Task: estimate the harmonic transition-state theory on RPBE//rev-vdW-DF2 result for the reaction H2* → 2 H* on Si-terminated tetragonal WSi2(112) precovered with 14.5 Si per nm² (1.24 nm² cell) (remark: the surface itself rearranges; the layer rearranges into a lower form than its reference; an adsorbed state may be short-lived; the search may have missed a lower arrangement of the layer).
Answer: log10 of the forward rate constant in s⁻¹ (200 °C) 3.1, log10 of the forward rate constant in s⁻¹ (300 °C) 4.1 and log10 of the forward rate constant in s⁻¹ (400 °C) 4.8

Task: estimate the HSE06 result for a Si dopant on a Hf site paired with a Ti dopant on a Hf site in m-hafnium(IV) oxide (lowest-energy structure taken separately for each charge) (remark: the supercell may bias an open shell's anisotropy; its two charges lie on unlike sites or axes; it may have changed its form; not checked against measurements).
Answer: transition level above the valence band top at -2% biaxial strain in the (001) plane (0/-1) 4.014 eV

Task: estimate the r2SCAN ΔSCF on r2SCAN+rVV10 geometries result for a surface Ge atom (bonded to 3 Ge, and to In of the adsorbate; 0.1 Å above the adsorbate-free surface's top heavy atom) beside the adsorbed product of the step Ge-H* + InMe3 → Ge-InMe2* + CH4 on Ge(100)-(2×1) with the dangling bond of every dimer atom saturated by one H (coverage 0.78 × 10¹⁴ cm⁻²) (remark: its lab check passed, but had no case like this; a 3p hole stands in for the 3d one; the product may have lower forms).
Answer: core-level Ge 3d5/2 binding energy (from the vacuum level of the adsorbate-free surface, calibrated to one measured line) 33.44 eV, core-level Ge 3d5/2 binding-energy shift (relative to the substrate's own line) -0.22 eV, initial-state part of the Ge 3d5/2 shift (relative to the substrate's own line) -0.26 eV and final-state (screening) part of the Ge 3d5/2 shift (relative to the substrate's own line) 0.04 eV

Q: What does r2SCAN molecular dynamics give for the recoil ejection of Cl from the surface of rearranged form of bare β-Ga2O3(010), then modified (O replaced by 2 Cl: 2.9 per nm²) (one trajectory with 5.041 eV imparted along the outward normal to the topmost atom, Cl, held to the surface by 1 Cl-Ga bond, 1.37 nm² surface cell at 0 K)?
A: The magnetic moment within the Cl's atomic spheres (at 10.12 fs) is 0.00 μB, the magnetic moment within the Cl's atomic spheres (at 22.29 fs) is 0.00 μB, the magnetic moment within the Cl's atomic spheres (at 37.25 fs) is 0.00 μB, the magnetic moment within the Cl's atomic spheres (at 55.08 fs) is 0.43 μB, the magnetic moment within the Cl's atomic spheres (at 82.08 fs) is 0.56 μB and the magnetic moment within the Cl's atomic spheres (at 118.08 fs) is 0.62 μB.